Simulation summary

Calculations on H-decorated O vacancy near the interface of amorphous ZrO₂ on amorphous Al₂O₃ (5.4 Å deep in a-ZrO₂, measured from interface 1) with r²SCAN (remark: one site in one model; the passivant doesn't stay bonded at the defect; this method missed its lab check) yield a O-H bond length (charge state +3) of 0.970 Å, a harmonic O-H stretch wavenumber (charge state +3) of 3652 cm-1, an anharmonic O-H stretch wavenumber (charge state +3) of 3463 cm-1, a harmonic O-D stretch wavenumber (charge state +3) of 2659 cm-1 and an anharmonic O-D stretch wavenumber (charge state +3) of 2558 cm-1. With DD-r²SCAN, we obtain for Cᵢ-Al_{C} in diamond (C) (ground-state configuration in each charge state) a relaxation volume (charge -2, Fermi level at the valence band top) of 20.6 Å³, a relaxation volume (charge -2, Fermi level at the conduction band bottom) of 18.9 Å³, a slope of the formation energy with tensile biaxial strain in the (001) plane (charge -2, Fermi level at the valence band top, minimum over orientations) of -1305 meV/%, a slope of the formation energy with tensile biaxial strain in the (001) plane (charge -2, Fermi level at the valence band top, maximum over orientations) of -622 meV/%, a slope of the formation energy with tensile strain under uniaxial stress along [110] (charge -2, Fermi level at the valence band top, minimum over orientations) of -721 meV/% and a slope of the formation energy with tensile strain under uniaxial stress along [110] (charge -2, Fermi level at the valence band top, maximum over orientations) of -253 meV/%.